When the (11-20) surface of trigonal BaSi2 [P-3m1] (10.1 Å film) is calculated with RPBE+D3, the electron work function is 3.0 eV.
We ran r2SCAN meta-GGA on the (110) surface of PdNiGeSi [Pmm2] (film thickness 9.4 Å) and found that its electron work function is 4.7 eV.